Simulation summary

Task: estimate the r2SCAN+rVV10 result for In5Cd2Pt4Cs (space group P4/nmm, no. 129) (metal: Cs).
Answer: onset voltage of reduction relative to cesium 0.00 V, Q_red (first step, Cs uptake) 3 mAh/g, upper limit of the electrochemical stability window vs. Cs 0.02 V and theoretical Cs capacity of the first oxidation plateau 9 mAh/g